[LAK on r²SCAN geometries] amorphous InGaZnO4 (cooled at 3 K/ps), O atom (bonded to 2 Ga and 1 Zn; 3.10 Å from the defect) at interstitial H (charge +1; as a hydroxyl; nearest metals Ga at 2.3 Å, Zn at 2.4 Å, Zn at 2.5 Å, Ga at 2.6 Å and Zn at 3.2 Å) (remark: such values missed their lab check; a learned potential made the glass): oxygen-17 quadrupolar coupling C_Q = 4.39 MHz
[ωB97M-V/SMD//B3LYP-D4] cleavage of the Si-O bond in the hydrogen silsesquioxane model cluster SiH(OH)2-OSiH3 by aqueous HF, microsolvated by 3 extra waters, 1 mol/L etchant, associative route (remark: this method missed its lab check; the change with temperature is unreliable): largest free energy barrier at 80 °C measured from the reactants or any preceding minimum = 64.1 kJ mol⁻¹, common logarithm of the transition-state theory (TST) rate per bond per second in 1 molar etchant at 80 °C = 3.4
[LC-ωPBE-D3(BJ)/SMD//B3LYP-D4 with no outer waters] aqueous conversion of [Co(H3SiO4)(H2O)5]²⁺ (octahedral, singlet, ligand bound by 1 O, protonated at O ×3) to [Co(H3SiO4)(H2O)5]²⁺ (octahedral, quintet, ligand bound by 1 O, protonated at O ×3), ligand, in any protonation state: silicate (remark: not checked against measurements): standard Gibbs energy change at 25 °C = 3.3 kJ mol⁻¹
[r2SCAN] HfO2 (space group Pca21), Mg on Hf's site next to Si on Hf's site, in its lowest form at each charge (remark: not checked against measurements): defect relaxation volume in charge state -3 at E_F = E_VBM = 6.8 Å3, relaxation volume of the defect with charge -3, electron chemical potential at the CBM = 1.4 Å3